Calculated properties

With r2SCAN on HSE06 geometries, we obtain for a C atom occupying a Si lattice site in β-Si3N4 (charge +1, spin 1/2, about Cs symmetry, nucleus: N with 3 Si at 1.73 Å, 2.8 Å from the atom with the most spin, mean of 2 alike) an e²Qq/h (¹⁴N) of -2.22 MHz and a Voronoi spin population of the atom of 0.017 electrons.